We ran HSE on Ca9 Ge3 O2 [P-3m1] and found that its calculated E_g (direct) is 0.69 eV and its calculated E_g (with SOC) is 0.65 eV.